- LaSc2BO6 [R32]: MACE-MPA-0 (machine-learned potential) elastic constant C44 25.40 GPa, Poisson's ratio (Hill average) 0.347, longitudinal speed of sound in a polycrystal 6.091 km/s, transverse speed of sound in a polycrystal 2.949 km/s, elastic Debye temperature 427.5 K